Computed values

Task: estimate the r2SCAN on HSE06 geometries result for the (Sn_C–Mg_C) defect complex in diamond (C) (charge +2, spin 1, about C3v symmetry, nucleus: C with 4 C at 1.53 to 1.55 Å, 2.37 Å from the atom with the most spin, mean of 3 alike) (remark: probably depends on the cell's size; in a test radical the isotropic part was over 25% off the all-electron value).
Answer: isotropic ¹³C hyperfine coupling a 5.73 MHz and axial ¹³C hyperfine coupling b (A∥ = a + 2b) 1.60 MHz

Q: What does HSE06 give for S on C's site next to interstitial F in 4H-SiC [P63mc] (4H polytype, charge 0, spin 1/2, on the hexagonal site of C, about Cs symmetry, nucleus: C with 4 Si at 1.84 to 1.88 Å, 1.84 Å from the atom with the most spin) (remark: probably depends on the cell's size)?
A: The isotropic ¹³C hyperfine coupling a is 48.9 MHz, the axial ¹³C hyperfine coupling b (A∥ = a + 2b) is 0.63 MHz, the net spin on the atom (in its Voronoi cell) is 0.027 electrons and the net s spin on the atom (in its PAW sphere) is 0.006 electrons.